Calculated properties

With optB88-vdW, we obtain for a (10-10)-oriented PtAgBi2 surface [P-3m1] (7.7 Å film) (remark: doubtful) an E_vac − EF of 4.32 eV.
Calculations on the point defect Si_Al (next to 1 Al) in Ca5Al4 [C2/m] (1 in 16) with DFT-HSE06 yield a substitution energy of -0.77 eV.
Calculations on the point defect Ge_In in Sc2InN3 [P2/m] (1 in 4) with TM (remark: doubtful: it includes the strain energy of another functional's geometry) yield a substitution energy of 0.98 eV.
Calculations on In2BiSe4 [Imma] with DFT-r2SCAN yield a ΔHf of -0.51 eV per atom.
With BEEF-vdW, we obtain for a (001)-oriented WNiSi surface [Pnma] (6.9 Å film) a DOS within ~0.2 eV of EF of 0.549 states/eV per atom.
With DFT-PBEsol, we obtain for a neutral Ga vacancy in Mg3Ga [P-6m2] (48-atom cell, Mg-rich) (remark: doubtful) a ΔEf of 0.27 eV.
With DFT (LDA), we obtain for the point defect S_O in Y6In2CO [Fm-3m] (1 in 4) (remark: doubtful: it includes the strain energy of another functional's geometry) a substitution energy of 3.68 eV.
With DFT-PBEsol, we obtain for the point defect V_Nb^× (site 2 of 3) in Nb5C2 [P-1] (28-atom cell, C-rich) a ΔEf of 3.43 eV.
Calculations on a (110)-oriented ordered CdS0.5Se0.5 surface [I-42d] (8.4 Å film) with DFT-HSE06 yield a calculated Eg of 2.41 eV.
Calculations on a (110)-oriented NaLiZnSe2 surface [C2/m] (15.2 Å film) with optPBE-vdW yield an E_vac − E_VBM of 5.28 eV.
With DFT-HSE06, we obtain for the (001) surface of scheelite-type ScVO4 [I41/a] (5.3 Å film) an electron affinity of 4.27 eV.
Calculations on the point defect V_Se^× (next to 1 Cu, 2 Sc and 1 Zr) in ScCuZrSe4 [Imma] (28-atom cell) with DFT-PBEsol (remark: doubtful) yield a M_tot per cell of 0.157 μ_B and a largest on-site spin moment of 0.029 μ_B.